First-principles data

methylated amorphous SiO2 (a model of SiOCH), with 2.8 Si-CH3 and 1.4 OH per nm², RuO4 adsorbed on a full inhibitor layer of octylphosphonic acid (bound by OctPO3H2 + OH* → PC8H18O3* + H2O; 0.7 per nm²), 1.45 nm² cell by r2SCAN+rVV10 (remark: not checked against measurements; one patch of a glass that a learned potential made; the slab may have a lower form) → E_ads of the molecule (negative = bound) -0.51 eV